Calculated properties

near-interface Ga dangling bond (three N neighbours) with an extra Cl, SiO2 on polar-face Al0.25Ga0.75N, within Al0.25Ga0.75N at 0.6 Å from interface 1, formed by SiO2 and the metal-polar (0001) surface of Al0.25Ga0.75N by TASK (remark: one site in one model; shallow levels aren't counted; a lower structure may be missing; the passivant doesn't stay bonded at the defect; the defect moves or rebonds away from this site) → thermodynamically stable charge state for all Fermi levels in the Al0.25Ga0.75N gap 0.00 e